With DFT-HSE06, we obtain for self-trapped holes (a peroxide at charge +2) in amorphous In-Ga-Zn oxide (In:Ga:Zn = 4:2:3) (remark: a learned potential made the glass; not checked against measurements, and a related check on crystals missed) a standard deviation among valence-band-edge sites of the +2/0 charge-state transition level of 0.17 eV and a σ[ε(+2/0) − E_v] across sites at the VBM of 0.15 eV.